The etch step H2O2(g) → H2O (near the surface, with no covalent bond to it) + O (on a further Si and a further H), with the surface's Si-H parted (the first reaction of H2O2 near the Si-Si back bond of (*Si)Si(OH)3; once the site has reacted with 2 H2O) on H-covered Si(111) with one adatom bound to each topmost Si (A_cell = 1.15 nm²) was studied in transition-state theory on RPBE//r²SCAN+rVV10 (remark: r2SCAN+rVV10 missed its lab check on barriers; another bond may react more easily), where its log10 of the rate of crossing the barrier in s⁻¹ (from the gas at 1 Torr, per free site, 25 °C) equals -7.3, its log10 of the rate of crossing the barrier in s⁻¹ (from the gas at 1 Torr, per free site, 250 °C) equals -3.7, its log10 of the rate of crossing the barrier in s⁻¹ (from the gas at 1 Torr, per free site, 600 °C) equals -1.7 and its log10 of the rate constant of crossing the barrier in s⁻¹ (from the adsorbed state, 25 °C) equals 1.7.
Within transition-state theory on HSE06-D3(BJ)//r²SCAN+rVV10, the reaction O-AlMe2* + H → O-AlMe(CH2)* + H2 (hydrogen abstraction by a radical; following O-H* + AlMe3 → O-AlMe2* + CH4; the grafted Al is bonded to one O and one OH of the surface) on α-cristobalite SiO₂(101) terminated by 4.9 non-geminal single silanol groups per nm² (in-plane supercell area 1.63 nm²) (remark: not checked against measurements) is found to have a log10 of the rate of crossing the barrier in s⁻¹ (from the gas at 1 Torr, per free site, 100 °C) of 2.5, a log10 of the rate of crossing the barrier in s⁻¹ (from the gas at 1 Torr, per free site, 200 °C) of 3.1, a log10 of the rate of crossing the barrier in s⁻¹ (from the gas at 1 Torr, per free site, 300 °C) of 3.4 and a log10 of the rate of crossing the barrier in s⁻¹ (from the gas at 1 Torr, per free site, 400 °C) of 3.7.
The reaction Si-H* + GaMe3 → Si-GaMe2* + CH4 (ligand exchange on a hydrogen-ended surface) on H:Si₀.₅Ge₀.₅(100)-2×1 (two H per dimer, one on each atom) (in-plane supercell area 1.22 nm²) was studied in transition-state theory on RPBE//r²SCAN+rVV10 (remark: not checked against measurements; one random arrangement of the alloy), where its log10 of the rate of crossing the barrier in s⁻¹ (from the gas at 1 Torr, per free site, 100 °C) equals -20.9, its log10 of the rate of crossing the barrier in s⁻¹ (from the gas at 1 Torr, per free site, 200 °C) equals -16.5, its log10 of the rate of crossing the barrier in s⁻¹ (from the gas at 1 Torr, per free site, 300 °C) equals -13.6 and its log10 of the rate of crossing the barrier in s⁻¹ (from the gas at 1 Torr, per free site, 400 °C) equals -11.5.
The reaction SnCl4(g) + H* → SnCl3* + HCl(g) (exchange with a surface group; the two bonds swap partners) at a surface Ge atom on hydrogen-passivated germanium (111) surface (in-plane supercell area 1.25 nm²) was studied in transition-state theory on rev-vdW-DF2//r²SCAN+rVV10 (remark: not checked against measurements; a lower path may exist), where its log10 of the rate of crossing the barrier in s⁻¹ (from the gas at 1 Torr, per free site, 300 °C) equals -6.8, its log10 of the rate of crossing the barrier in s⁻¹ (from the gas at 1 Torr, per free site, 400 °C) equals -5.4, its log10 of the rate of crossing the barrier in s⁻¹ (from the gas at 1 Torr, per free site, 500 °C) equals -4.4, its log10 of the rate constant of crossing the barrier in s⁻¹ (from the adsorbed state, 300 °C) equals 2.1, its log10 of the rate constant of crossing the barrier in s⁻¹ (from the adsorbed state, 400 °C) equals 3.7 and its log10 of the rate constant of crossing the barrier in s⁻¹ (from the adsorbed state, 500 °C) equals 4.9.
Within transition-state theory on ωB97M-V//r²SCAN+rVV10, the reaction SiH2(g) + H* → SiH3* (insertion in a surface bond) at a surface Si atom at a step's edge on vicinal 4H-SiC(0001̄) surface with bilayer steps and H termination (in-plane supercell area 2.62 nm²) (remark: not checked against measurements; a structure isn't fully relaxed) is found to have a log10 of the rate of crossing the barrier in s⁻¹ (from the gas at 1 Torr, per free site, 1100 °C) of 4.7, a log10 of the rate of crossing the barrier in s⁻¹ (from the gas at 1 Torr, per free site, 1350 °C) of 4.4 and a log10 of the rate of crossing the barrier in s⁻¹ (from the gas at 1 Torr, per free site, 1600 °C) of 4.3.
The ligand transfer O* + CCl4 → O-CCl3* + Cl*, which hands Cl to a top Ga atom (originally bonded to 3 O) on bare (010) face of beta-phase Ga₂O₃ (1.37 nm² slab cell) was studied in transition-state theory on RPBE//r²SCAN+rVV10 (remark: not checked against measurements; its electronic state is in doubt; the path was followed in a higher electronic state; the surface is metastable, as it has a lower form), where its log10 of the rate of crossing the barrier in s⁻¹ (from the gas at 1 Torr, per free site, 150 °C) equals -6.5, its log10 of the rate of crossing the barrier in s⁻¹ (from the gas at 1 Torr, per free site, 250 °C) equals -4.9 and its log10 of the rate of crossing the barrier in s⁻¹ (from the gas at 1 Torr, per free site, 350 °C) equals -3.8.
Within transition-state theory on HSE06-D3(BJ)//r²SCAN+rVV10, the etch step (*N)2(*NH)GeF + HCl(g) → (*N)2GeClF···*NH2 (HCl adding across the Ge-N back bond (to *NH); Ge in place of the reacting Si atom) on β-Si₃N₄(0001) slab capped with 6.0 NH₂/nm² and 6.0 NH/nm² (A_cell = 1.50 nm²) (remark: r2SCAN+rVV10 missed its lab check on barriers; a higher saddle may lie on the way) is found to have a log10 of the rate of crossing the barrier in s⁻¹ (from the gas at 1 Torr, per free site, 250 °C) of 0.1 and a log10 of the rate of crossing the barrier in s⁻¹ (from the gas at 1 Torr, per free site, 600 °C) of 1.1.